r2SCAN predicts that hexagonal Zr3Nb2Ge3 (space group P63/mcm) has a mean Bader charge (Zr) of 1.23 e, a mean Bader charge (Nb) of 0.62 e and a mean Bader charge (Ge) of -1.64 e. r2SCAN predicts that tetragonal MgVRhIr (space group P4mm) has an elastic constant (C11) of 325 GPa, an elastic constant (C12) of 98.5 GPa, an elastic constant (C13) of 146 GPa, an elastic constant (C33) of 181 GPa, an elastic constant (C44) of 109 GPa and an elastic constant (C66) of 90.1 GPa. r2SCAN predicts that Cr2AsP (space group Pmmn) has a nearest neighbours (Cr–P) of 2.43 Å and a nearest neighbours (Cr–As) of 2.57 Å. r2SCAN predicts that tetragonal CeRh2Si2 (space group I4/mmm) has a mean Bader charge (Ce) of 1.56 e, a mean Bader charge (Rh) of -0.96 e and a mean Bader charge (Si) of 0.17 e. r2SCAN gives orthorhombic Mg7SiN6 (space group Ibam) a distance to the next valence band of 0.17 eV. r2SCAN gives monoclinic AgAuP3 (space group C2/m) a mean Bader basin volume (Ag) of 20.2 Å³, a mean Bader basin volume (Au) of 23.7 Å³ and a mean Bader basin volume (P) of 17.9 Å³. r2SCAN gives La2Au4InAl3 (space group P-4m2) an interband ε2 (3 eV) of 7.6 and an interband ε2 (5 eV) of 7.9. r2SCAN with spin–orbit coupling gives orthorhombic YZnInSe3 (space group Cmcm) a valence spin splitting of 0.00 meV, a valence spin splitting coefficient α of 0.00 eV Å, a conduction spin splitting of 0.00 meV and a conduction spin splitting coefficient α of 0.00 eV Å.